Computed values

## Li₆UO₆ (hexalithium uranate) [No. 166], +1% biaxial strain in the (0001) plane
HSE06 results
calculated electronic band gap: 4.07 eV